HgCd<sub>4</sub>S<sub>5</sub> (space group R3m, No. 160), Ag atom occupying a Hg lattice site (Ag<sub>Hg</sub>); r2SCAN, against HSE06's band edges; defect donor level below the conduction band edge 1.39 eV; acceptor CTL w.r.t. VBM 0.64 eV; deepest defect level measured from the nearest band edge 0.64 eV
TbCl2F (space group C2/c, #15); rev-vdW-DF2; formation enthalpy -3.09 eV atom⁻¹
Sc<sub>4</sub>N<sub>2</sub>S<sub>3</sub> (space group C2/m, No. 12); r²SCAN; shear modulus μ 58 GPa; tensile modulus 145 GPa
In<sub>2</sub>BiAs (space group I-42d, No. 122); r2SCAN+rVV10; crystal elongation from the Wulff construction 1; equilibrium crystal shape (ECS) flatness 1.003; Wulff area fraction of the main facet family 60 %; Wulff-shape surface energy Σγ_hkl A<sub>hkl</sub>/ΣA_hkl 0.54 J m-2; E<sub>f</sub> of a 5 nm nanoparticle -0.037 eV atom⁻¹; Wulff shape sphericity Ψ 0.92
PtSnTe (space group P2<sub>1</sub>3, No. 198); HSE06 with spin-orbit coupling; minimum direct gap minus fundamental gap from HSE06 with spin-orbit coupling 0.22 eV; SOC-induced band gap narrowing (HSE06) -0.02 eV
Hf<sub>3</sub>SiC<sub>2</sub> (space group P6<sub>3</sub>/mmc, No. 194); r²SCAN; surface energy of the most stable facet and termination in the C-rich limit 2.06 J m-2; electron work function for the energetically most favorable surface orientation and termination in the carbon-rich limit 3.36 eV
MgNi2Sb (space group P63/mmc); r²SCAN; shear modulus μ 62 GPa; tensile modulus 156 GPa
NbTe2 (space group P63/mmc), (0001) surface; r2SCAN+D4; surface energy per unit area 0.14 J m-2
GdSn3 (space group Pm-3m); r²SCAN; shear modulus μ 20 GPa; tensile modulus 54 GPa
VBO4 (space group I-4); HSE06; magnetic moment per atom 0.00 Bohr magnetons per atom
(101)-oriented SbAsS<sub>3</sub> surface (space group Pnma, No. 62); r2SCAN+rVV10; surface energy per unit area 0.25 J m-2
CaGeSe<sub>2</sub> (space group Pm, No. 6); r²SCAN; shear modulus μ 22 GPa; tensile modulus 57 GPa
(110)-oriented TaGe surface (space group Pnma, No. 62), slab: large; r²SCAN; O adsorption energy (r2SCAN) -0.848 eV
NaInO<sub>2</sub> (space group R-3m, No. 166); G₀W₀@r2SCAN; calculated G0W0 band gap 4.30 eV [expt.: band gap = 3.9 eV (powder)]
rhombohedral Bi2Se3 (space group R-3m), (0001) surface; r2SCAN+rVV10; electron affinity at the semilocal level 5.12 eV; VBM depth below vacuum (semi-local functional) 5.79 eV
ScAl<sub>3</sub> (space group R-3m, No. 166); r²SCAN; root-mean-square band velocity at E<sub>F</sub> 6.25 10⁵ m/s; ħω_p,a 4.32 eV; b-axis plasma energy ħω_p 4.32 eV; c-axis plasma frequency 3.77 eV
(310)-oriented YZr<sub>4</sub>N<sub>4</sub> surface (space group I4/m, No. 87); r²SCAN (remark: on (310), O next to Y and Zr, H to N, Y and Zr); H<sub>2</sub>O dissociation barrier relative to the adsorbed molecule at the r2SCAN level 0.16 eV; r²SCAN transition state energy for dissociative chemisorption of H<sub>2</sub>O -0.51 eV
LaGeBO<sub>5</sub> stillwellite (space group P3<sub>1</sub>, No. 144); a fit to the RPA's screening (on r2SCAN's bands); inverse screening radius 1.42 Å⁻¹
PbNi4O8 (space group P-1), (001) surface; r²SCAN (remark: may be polar); surface energy per unit area 0.36 J m-2
Cu<sub>3</sub>PtO<sub>6</sub> (space group Cmmm, No. 65); r²SCAN; calculated bandgap 0.00 eV
AgSe<sub>2</sub> (space group Pa-3, No. 205); r2SCAN+rVV10; formation enthalpy -0.09 eV atom⁻¹
Ge<sub>2</sub>Te<sub>3</sub> (space group P-31m, No. 162); r2SCAN+D4; ρ 5.11 g cm⁻³; energy above the convex hull of competing phases 22 meV atom⁻¹
CuSbTe (space group C2/m, No. 12); optB86b-vdW; magnetic moment per atom 0.00 Bohr magnetons per atom
(10-14)-oriented HfTiC<sub>2</sub> surface (space group R-3m, No. 166); r²SCAN (remark: on (10−14), N next to Hf, H to C and Hf); NH<sub>3</sub> dissociation barrier relative to the adsorbed molecule at the r2SCAN level 0.88 eV; r²SCAN transition state energy for dissociative chemisorption of NH<sub>3</sub> -0.028 eV